Computed values

Q: What does DFT-PBEsol give for InGa2P3 [P63mc]?
A: The formation energy per atom is -0.3 eV per atom.